Simulation summary

formula; space group; system; theory; computed widest gap near the Fermi level [eV]; computed gap between filled and empty levels [eV]
Si3C; R3; neutral Si-on-C antisite (Si_C) (site 3 of 3), 48-atom supercell; r2SCAN+D3(BJ); 0.612; 0.612